Simulation summary

Calculations on missing O atom with F added, near the boundary of amorphous SiO2 on amorphous InGaZnO4 (distance from interface 1 into the amorphous InGaZnO4: 2.2 Å) with r²SCAN (remark: one site in one model; a lower structure may be missing; not checked against measurements) yield a binding energy (positive if bound) relative to interstitial F 5.1 Å into the amorphous InGaZnO4 (Fermi level at the VBM of amorphous InGaZnO4) of 1.12 eV, a binding energy (positive if bound) relative to interstitial F 5.1 Å into the amorphous InGaZnO4 (Fermi level at mid-gap of amorphous InGaZnO4) of 2.16 eV and a binding energy (positive if bound) relative to interstitial F 5.1 Å into the amorphous InGaZnO4 (Fermi level at the CBM of amorphous InGaZnO4) of 2.16 eV.